DFT results

## Sc5Sb4Se [Immm, orthorhombic], neutral interstitial Sb, cell size N_atoms = 30
OFR2 results
electronic DOS in a window of about ±0.4 eV centered on the Fermi energy: 0.289 states/eV per atom

## ZrPt6Zn5 [C2/m]
DFT-HSE06 results
electronic DOS in a window of about ±0.4 eV centered on the Fermi energy: 0.195 states/eV per atom

## RuWO5 [Pmma, orthorhombic], (110)-oriented surface, 6.7-Å-thick slab
DFT-HSE06 results
remark: doubtful: it includes the strain energy of another functional's geometry
specific surface energy: 1.47 J m-2

## Mg5NiO6 [C2/m, monoclinic], neutral O vacancy (site 1 of 2), 36-atom supercell, referenced to the pure elements
DFT-PBEsol results
E_form: 5.87 eV

## InGa3Al4Sb7As [P1, triclinic]
DFT-HSE06 results
computed band gap E_g: 0.78 eV

## Ti4VO8 [C2/m, monoclinic], neutral Ti vacancy (site 3 of 3), cell size N_atoms = 26
GAM results
electronic DOS in a window of about ±0.4 eV centered on the Fermi energy: 0.352 states/eV per atom
spin polarization around the Fermi energy: 14.27 %
net spin magnetisation per cell: 1.973 μB
maximum atom-resolved spin moment: 1.551 μB

## VSnS2Se2 [P-3m1], Ga substituting for V, 1 in 4
DFT (LDA) results
electronic DOS in a window of about ±0.4 eV centered on the Fermi energy: 0.397 states/eV per atom
net spin magnetisation per cell: 0.000 μB
maximum atom-resolved spin moment: 0.000 μB

## LiAgAlGaS4 [I-4, tetragonal]
DFT-HSE06 results
crystal density: 3.395 g cm⁻³
average nearest-neighbour interatomic distance: 2.325 angstrom
lattice parameter a: 5.665 angstrom
c-axis length: 10.36 angstrom
avg. distance from Al to its 4 NNs: 2.259 angstrom
avg. distance from Ga to its 4 NNs: 2.290 angstrom

## Zr2O [P-31m, trigonal], neutral H in an interstitial position, cell size N_atoms = 27
DFT-HSE06 results
electronic DOS in a window of about ±0.4 eV centered on the Fermi energy: 0.259 states/eV per atom

## BeZnS2, (010) film, about 7 Å thick ({110} on the underlying cubic axes), with Te for the outermost S
DFT-PBEsol results
ionization potential (IP): 5.18 eV

## β-silicon nitride, substitutional Nb impurity at the Si site, 16.7% Nb-doped
DFT-r2SCAN results
remark: doubtful: differences from other cells or methods may come from unequal k-meshes, smearings or other settings
maximum atom-resolved spin moment: 0.102 μB

## germanium monosulfide, substitutional Al impurity at the Ge site in a sheet, substituted fraction x = 1/16
DFT-HSE06 results
remark: doubtful
ionization potential (IP): 5.18 eV

## NiPdGe [P-62m]
DFT-r2SCAN results
E_f: -0.29 eV/atom

## AgInSe2O8 [C2/m, monoclinic]
GAM results
volume: 15.8 Å3/atom

## zinc metasilicate [R3c, rhombohedral]
DFT-r2SCAN results
direction-averaged hole mass m_h (harmonic mean): 1.985 m_0

## Ti3Sn [Pm-3m], Bi substituting for Sn, 1 in 8
vdW-DF2 results
electronic DOS in a window of about ±0.4 eV centered on the Fermi energy: 1.633 states/eV per atom

## SnSi4CGe4 [P1, triclinic]
DFT-r2SCAN results
crystal density: 4.497 g cm⁻³
average nearest-neighbour interatomic distance: 2.187 angstrom
lattice parameter a: 5.426 angstrom
b-axis lattice constant: 6.555 angstrom
c-axis length: 6.620 angstrom
mean nearest-neighbor distance d_NN(Si): 2.039 angstrom

## Co2CuAl3 [P4/mmm]
SCAN+rVV10 results
electronic DOS in a window of about ±0.4 eV centered on the Fermi energy: 0.364 states/eV per atom

## Co2Pt2Cu3 [C2/m, monoclinic]
DFT-PBEsol results
longitudinal wave speed c_L in a polycrystal: 4.799 km/s
aggregate shear-wave velocity V_S: 2.383 km/s
Debye temperature from elastic constants: 344.4 K

## Ir3Co4 [R3m, rhombohedral], (11-20)-oriented surface, 5.2-Å-thick slab
DFT-PBEsol results
electronic DOS in a window of about ±0.2 eV centered on the Fermi energy: 1.368 states/eV per atom
spin polarization around the Fermi energy: -22.49 %
maximum atom-resolved spin moment: 1.895 μB

## Pb4SnS4Se [Cm, monoclinic], neutral S vacancy (site 1 of 4), 30-atom supercell, referenced to the pure elements
DFT-r2SCAN results
E_form: 2.45 eV

## MgCu2GeTe4 [I-42m, tetragonal], substitutional Pd impurity at the Cu site, substituted fraction x = 1/8
r2SCAN+D3(BJ)-ATM results
substitutional energy: 0.31 eV

## HfVSe3Te [Cm, monoclinic]
DFT-PBEsol results
remark: doubtful: it includes the strain energy of another functional's geometry
E_f: -0.85 eV/atom

## Hf6PtSn [Pm-3, cubic], substitutional Ag impurity at the Pt site, substituted fraction x = 1/4
MVS results
electronic DOS in a window of about ±0.4 eV centered on the Fermi energy: 0.823 states/eV per atom